Calculated properties

When the (010) surface of Ca2Ni2Ge (C2/c) (11.0 Å film) is calculated with PBEsol, the workfunction is 3.3 eV.
When the (100) surface of Sr2PtZn (P21/m) (11.5 Å film) is calculated with HSE06, the workfunction is 3.0 eV.
We ran HSE06 on a (100)-oriented tetragonal LaNiAgSi2 surface (P4/nmm, No. 129) (8.3 Å thick) and found that its workfunction is 3.9 eV.
We ran r²SCAN on a (110)-oriented tetragonal Nb5Ir4Pd surface (P4/mmm, No. 123) (8.0 Å thick) and found that its workfunction is 4.3 eV.
We ran r²SCAN on a (10-10) slab of Zr6CuAs2 (thickness: approx. 13 Å, indexing: ordered cell) and found that its workfunction is 3.7 eV.
When the (010) surface of NiCu2Sn4 (C2/m) (8.2 Å film) is calculated with HSE06, the workfunction is 4.5 eV.
When a (10-10)-oriented hexagonal ScAuIn surface (P6_3/mmc, No. 194) (8.3 Å thick) is calculated with r²SCAN, the workfunction is 3.2 eV.
When a (110)-oriented tetragonal Mg5NiZn4 surface (P4/mmm, No. 123) (6.7 Å thick) is calculated with PBEsol (remark: doubtful: the cells may differ in a second way, such as a distortion that only some of them made, so their differences needn't come from the stated change), the workfunction is 4.1 eV.
We ran PBEsol on a (001) slab of Au3Ag6In2 (approximately 10 Å thick, indexed in the ordered unit cell, with Co on the outermost Ag sites) and found that its workfunction is 4.3 eV.
When the (100) surface of SrLaNiO4 (I4mm) (3.8 Å film) is calculated with PBEsol, the workfunction is 3.7 eV.
We ran PBEsol on a (10-10) slab of PdAuSb2 (t ≈ 15 Å, outermost Sb atoms replaced with As) and found that its workfunction is 4.9 eV.
We ran r²SCAN on a (100) film of Sc2Se (about 7 Å thick, with Ag for the outermost Sc) and found that its workfunction is 4.0 eV.
When a (101)-oriented tetragonal Ca3La4 surface (I4/mmm, No. 139) (11.1 Å thick) is calculated with r²SCAN, the workfunction is 2.8 eV.
We ran PBEsol on a (111)-oriented cubic Mg2Sc6N surface (Fm-3m, No. 225) (20.9 Å thick) and found that its workfunction is 4.0 eV.
We ran HSE06 on a (100) slab of Hf2IrSi2 (approximately 8 Å thick, indexed in the ordered unit cell, with Ru on the outermost Ir sites) and found that its workfunction is 4.3 eV.
We ran optPBE-vdW on a (001) film of ScPdGa (about 8 Å thick) and found that its workfunction is 4.4 eV.
We ran HSE06 on the (110) surface of Ca2MgAu (P4/mmm) (10.2 Å film) and found that its workfunction is 2.8 eV.
When a (001)-oriented monoclinic Fe2Pd6Ag surface (C2/m, No. 12) (7.6 Å thick) is calculated with LDA, the workfunction is 4.5 eV.
When a (100)-oriented tetragonal SrPdAuSn2 surface (P4/nmm, No. 129) (9.3 Å thick) is calculated with r²SCAN, the workfunction is 4.0 eV.
When a P substitutional on S (site 3 of 5) in a sheet of ordered Hf0.5Zr0.5S1.25Te0.75 (site fraction 1/15) is calculated with r²SCAN, the workfunction is 5.6 eV.
When a (010) slab of Nb3Mo2Ru (thickness ≈ 14 Å, indexed as {110} in the underlying cubic cell, Ag substituted for the outermost Ru) is calculated with HSE06, the workfunction is 4.5 eV.
When a (010)-oriented monoclinic La6SbTe3S2 surface (C2/m, No. 12) (6.5 Å thick) is calculated with HSE06, the workfunction is 2.3 eV.
When a (101)-oriented tetragonal Nb4ZnSi surface (P4/mcc, No. 124) (7.8 Å thick) is calculated with HSE12, the workfunction is 4.0 eV.
We ran r²SCAN on a (100)-oriented tetragonal BaCrS2 surface (P4/nmm, No. 129) (9.1 Å thick) and found that its workfunction is 3.4 eV.